{"formula": "Co3AlSi5", "sg": "No. 15", "xc": "r²SCAN", "calculated band gap Eg [eV]": 0.00}